DFT results

Q: What does HSE06 on r2SCAN geometries give for an O atom (neighbours Zn at 2.05 Å (which has 5 O), In at 2.10 Å (5 O), Zn at 2.14 Å (6 O), In at 2.45 Å (5 O); 2.91 Å from the defect) at an O vacancy (charge +1; the missing O was bonded to 3 In; nearest metals In at 1.8 Å, In at 2.3 Å, In at 2.4 Å, Ga at 2.9 Å and Ga at 3.5 Å) in amorphous InGaZnO4 (cooled at 3 K/ps) (remark: not checked against measurements; a learned potential made the glass; it may ionize in a larger cell; this form is never the stable one in HSE06)?
A: The ¹⁷O isotropic hfcc is -98.0 MHz, the ¹⁷O hyperfine principal value (smallest in magnitude) is -82.0 MHz, the ¹⁷O HFC tensor principal value of intermediate magnitude is -83.0 MHz and the principal ¹⁷O HFCC (largest in magnitude) is -129 MHz.